## single fluorine solute atom on a substitutional site 3.9 Å below the (100) surface of palladium
r²SCAN+rVV10 on rescaled rev-vdW-DF2 geometries results
remark: the same calculation in rev-vdW-DF2 missed its lab check on pure metals
F_Pd defect formation energy with chemical potentials fixed by gas-phase HF minus ½ H2 for F and the elemental solid for Pd: 2.51 eV

## non-crystalline InGaZnO4, 12 O atoms (those within 4 Å of the defect) at an O vacancy holding one H (charge +1; as H on metal; the missing O was bonded to 3 In and 1 Ga; nearest metals In at 2.2 Å, Ga at 2.3 Å, In at 2.3 Å, In at 2.7 Å and Ga at 3.6 Å)
r2SCAN results
remark: not checked against measurements; a learned potential made the glass; without the cell's charged background, about 0.2 eV higher per unit of positive charge
mean O 1s binding energy shift in the initial-state approximation, relative to the same atoms without the defect: 0.00 eV

## tetragonal WSi2 (I4/mmm, no. 139), free-standing (001) nanofilm (thickness 0.78 nm), 6 atomic planes, Si termination top and bottom, bulk-truncated d_12(Si–W) = 1.29 Å, 300 K, I ∥ [110]
r2SCAN results
remark: not checked against measurements
ballistic-limit G/W (chemical potential shift Δμ = -0.2 eV): 7.34 G₀/nm
ballistic-limit G/W (chemical potential shift Δμ = -0.1 eV): 5.29 G₀/nm
ballistic-limit G/W (chemical potential shift Δμ = +0.1 eV): 5.15 G₀/nm
ballistic-limit G/W (chemical potential shift Δμ = +0.2 eV): 6.40 G₀/nm

## non-crystalline Ga2O3, Ga atom (bonded to 4 O; to 5 O without the defect; 2.47 Å from the defect) at interstitial H (charge +1; as a hydroxyl; nearest metals Ga at 2.4 Å, Ga at 2.5 Å, Ga at 2.5 Å, Ga at 2.7 Å and Ga at 2.8 Å)
r2SCAN results
remark: such values missed their lab check; a learned potential made the glass
⁷¹Ga NMR quadrupolar coupling parameter C_Q: 12.0 MHz
quadrupolar asymmetry parameter η_Q: 0.39

## hydrogen interstitial defect in amorphous In-Ga-Zn oxide of metal composition In:Ga:Zn = 2:1:2, two H–Ga bonds (1.55 Å, 1.92 Å), first O neighbour of H at 2.23 Å, defect in the -1 charge state
r2SCAN results
remark: a learned potential made the glass; this method's wavenumbers just missed their lab check
highest harmonic wavenumber of H: 1993 1/cm
H Bader charge: -0.41 e

## SnCl2Br + Cl⁺ + 2e⁻ channel in the electron ionization of gas-phase SnCl3Br
CCSD(T)//ωB97X-D3(BJ) results
remark: not checked against measurements
E_th (thermochemical, 0 K): 16.46 eV

## amorphous In-Ga-Zn oxide (In:Ga:Zn = 5:1:6), Zn atom (bonded to 4 O; 1.90 Å from the defect) at an O vacancy holding one H (charge -1; as H on metal; the missing O was bonded to 1 In, 1 Ga and 2 Zn; nearest metals Zn at 1.9 Å, Ga at 1.9 Å, In at 2.2 Å, Zn at 2.3 Å and Zn at 3.4 Å)
r2SCAN results
remark: such values missed their lab check; a learned potential made the glass; it may ionize in a larger cell; metals trap two of the electrons, and in HSE06 such forms are almost never as stable as charge +1; the sign means little, as η is near 1
zinc-67 quadrupolar coupling C_Q: 35.0 MHz
quadrupolar asymmetry parameter η_Q: 0.95

## cubic LiPdIn2 (Fm-3m, no. 225), J ∥ [110] on (001), single crystal, Fuchs-Sondheimer-type diffuse surfaces with p = 0
r²SCAN + a Boltzmann size-effect model results
remark: not checked against measurements; its bulk resistivity comes from a calculation that missed its lab check
resistivity at 295 K for a film thickness of 5 nm: 19.0 μΩ cm
resistivity at 295 K for a film thickness of 10 nm: 14.6 μΩ cm
resistivity at 295 K for a film thickness of 20 nm: 12.1 μΩ cm

## bare Ru(0001), reaction OctSH → C8H17S* + H* (by C-H scission; OctSH = 1-octanethiol), 1.57 nm² cell
r²SCAN+rVV10 results
remark: this method missed its lab check on barriers
saddle-point energy relative to the isolated reactants: -1.96 eV

## gas-phase dissociation IrCp(OH2)⁺ → IrCp⁺ + H2O
ωB97M-V//ωB97X-D3(BJ) results
remark: not checked against measurements
0 K dissociation energy: 1.61 eV

## an isolated pair of neutral F and Te atoms, lowest electronic state found, relative to the separate atoms
scalar-relativistic LDA results
remark: not checked against measurements
interaction energy at a separation of 1.1 Å: 40.99 eV
interaction energy at a separation of 1.2 Å: 21.90 eV
interaction energy at a separation of 1.3 Å: 10.33 eV
interaction energy at a separation of 1.4 Å: 3.413 eV
interaction energy at a separation of 1.5 Å: -0.649 eV
interaction energy at a separation of 1.6 Å: -2.956 eV

## outward diffusion of N at the Rh(111) surface, the most weakly bound atom of an adsorbed layer of 10.6 N atoms/nm² (6 per cell), with the others left on the surface, from its most stable site 2.15 to 4.3 Å deep to that up to 2.15 Å deep
RPBE + harmonic transition-state theory on rescaled rev-vdW-DF2 geometries and vibrations results
remark: not checked against measurements
log₁₀(k/s⁻¹) at 200 °C: 2.8
log₁₀(k/s⁻¹) at 300 °C: 4.6
log₁₀(k/s⁻¹) at 400 °C: 5.8